[transition-state theory on r2SCAN+rVV10] Si(001)-(2×1), bare except at the reaction site, reaction SiH2Cl* → SiHCl* + H* (decomposition of an adsorbed fragment; the group's H moves to a surface Si atom that is bonded to its site, and its Si atom bonds to a surface Si atom that is bonded to its site) at neighbouring atoms of two dimers in one row (Si-SiH2Cl and Si-Cl), 2.36 nm² cell (remark: this method missed its lab check on barriers; a bare dimer is flat rather than buckled in some state): lg(k/s⁻¹) at 400 °C = 7.8, lg(k/s⁻¹) at 600 °C = 8.9, lg(k/s⁻¹) at 800 °C = 9.6, lg(k/s⁻¹) at 1000 °C = 10.1